First-principles data

DFT-LDA predicts that Ba$_{2}$MgCd$_{3}$Sb$_{4}$ (space group #21) (remark: doubtful: it includes the strain energy of another functional's geometry) has an energy of mixing from BaMg2Sb2 and BaCd2Sb2 in the I4/mmm structure of -7.518 meV/atom.